Simulation summary

When the (100) surface of InAl2NP2 (Imm2) (7.5 Å film) is calculated with HSE06, the CBM depth below vacuum is 3.62 eV.

We ran HSE06 on a neutral Al vacancy defect in hexagonal Hf4AlC2Se (P-6m2, No. 187) (cell size N_atoms = 32) and found that its mean density of states in a window of roughly ±0.4 eV centred on EF is 0.239 states/eV per atom.